Calculated properties

HfMgNi4 (F-43m) was studied in SevenNet-l3i5 (machine-learned potential), where its lowest Γ-point phonon frequency excluding acoustic modes (imaginary reported as negative) equals 106.9 1/cm. Within SevenNet-l3i5 (machine-learned potential), Al3NiPtRh (P4mm) is found to have a lowest Γ-point phonon frequency excluding acoustic modes (imaginary reported as negative) of 55.71 1/cm. Rb2SCl4 (I4/mmm) was studied in MACE-MPA-0+D3(BJ) (machine-learned potential), where its lowest Γ-point phonon frequency excluding acoustic modes (imaginary reported as negative) equals 37.24 1/cm. BC8 germanium was studied in PBEsol, where its lowest Γ-point phonon frequency excluding acoustic modes (imaginary reported as negative) equals 72.11 1/cm. Sc3Tl (Pm-3m) was studied in PBEsol, where its lowest Γ-point phonon frequency excluding acoustic modes (imaginary reported as negative) equals 120.9 1/cm. Within LDA, CoPdTi6 (Pm-3) is found to have a lowest Γ-point phonon frequency excluding acoustic modes (imaginary reported as negative) of 117.9 1/cm. CoGeV (I4mm) was studied in r2SCAN, where its lowest Γ-point phonon frequency excluding acoustic modes (imaginary reported as negative) equals 176.6 1/cm. Ag3CuRu2 (Amm2) was studied in SevenNet-l3i5 (machine-learned potential), where its lowest Γ-point phonon frequency excluding acoustic modes (imaginary reported as negative) equals 35.70 1/cm.